Calculated properties

Na3LiTa2Nb2O12 (space group Cm) was studied in DFT-PBE (remark: doubtful), where its conduction-band effective mass equals 2.60 m_0.
Hf3S3TeSe2 (space group P31m) was studied in PBE+D3(BJ) (remark: doubtful: the gap is so narrow that the bands may be inverted), where its conduction-band effective mass equals 0.48 m_0.
Pb2CaWO6 (space group I4/m) was studied in vdW-DF2, where its conduction-band effective mass equals 0.89 m_0.
In6Ga6TeS2Se9 (space group P31m) was studied in DFT (LDA), where its conduction-band effective mass equals 0.07 m_0.
MgZnSe2 (space group P3m1) was studied in GLLB-SC, where its conduction-band effective mass equals 0.17 m_0.
Within GLLB-SC, a two-dimensional (2D) nanosheet of ScHO2 (space group Cmc21) (1L) is found to have a conduction-band effective mass of 1.57 m_0.
A two-dimensional (2D) nanosheet of Bi2Sb2SeTe5 (space group Pm) (2L) was studied in PBE+D3(BJ), where its conduction-band effective mass equals 0.09 m_0.
Within PW91, Cs2PdHgI3Cl3 (space group Fmm2) is found to have a conduction-band effective mass of 1.00 m_0.
A two-dimensional (2D) nanosheet of InTeI (space group P21/c) (2L) was studied in revPBE+D3(BJ), where its conduction-band effective mass equals 1.30 m_0.
Within r2SCAN+rVV10, a two-dimensional (2D) nanosheet of Sn2BiSb3Te8 (space group Pm) (1L) is found to have a conduction-band effective mass of 0.12 m_0.
Within DFT-PBE, a two-dimensional (2D) nanosheet of Sn2PtSSe5 (space group Cm) (1L) (remark: doubtful) is found to have a conduction-band effective mass of 0.67 m_0.
Within PBE+D3(BJ), a two-dimensional (2D) nanosheet of Ti2N2ClBr (space group Pmm2) (1L) is found to have a conduction-band effective mass of 0.22 m_0.
tin monoxide (SnO) (space group Pmn21) was studied in DFT (LDA), where its conduction-band effective mass equals 0.30 m_0.
W2MoS3Se3 (space group Cm) was studied in PBE+D3(BJ) (remark: doubtful), where its conduction-band effective mass equals 0.59 m_0.
Al4PAs3 (space group Pm) was studied in DFT-PBEsol (remark: doubtful), where its conduction-band effective mass equals 0.30 m_0.
Within DFT (LDA), a sheet of In4Te2SeS (space group Pm) (1 layer) is found to have a conduction-band effective mass of 0.19 m_0.
Within DFT (LDA), MgZn3I8 (magnesium zinc iodide) (space group P-3m1) is found to have a conduction-band effective mass of 0.50 m_0.
A two-dimensional (2D) nanosheet of In3GaSe4 (indium gallium selenide) (space group Pm) (2L) was studied in PBE+D3(BJ), where its conduction-band effective mass equals 0.15 m_0.
K4AgAuBi2 intermetallic (space group C2/m) was studied in DFT-PBE, where its conduction-band effective mass equals 0.19 m_0.
Within revTPSS, Cs4Te5Se (space group Cm) is found to have a conduction-band effective mass of 0.42 m_0.
Within DFT (LDA), Sc4AlInN6 (scandium aluminum indium nitride) (space group Pm) (remark: doubtful) is found to have a conduction-band effective mass of 0.37 m_0.
A two-dimensional (2D) nanosheet of LiO4I (space group I41/a) (2L) was studied in PBE+D3(BJ), where its conduction-band effective mass equals 0.83 m_0.
Within PBE+D3(BJ), WSSe (space group P-3m1) is found to have a conduction-band effective mass of 0.50 m_0.
La2YScO6 (lanthanum yttrium scandium oxide) (space group Cm) was studied in DFT (LDA), where its conduction-band effective mass equals 1.58 m_0.